{"formula": "Cs3Y3PuO8", "sg": "R-3m", "xc": "r²SCAN+U", "average volume of cesium atoms by Bader partitioning [Å3]": 31.5, "average volume of yttrium atoms by Bader partitioning [Å3]": 13.2, "average volume of plutonium atoms by Bader partitioning [Å3]": 16.5, "average volume of oxygen atoms by Bader partitioning [Å3]": 17.1}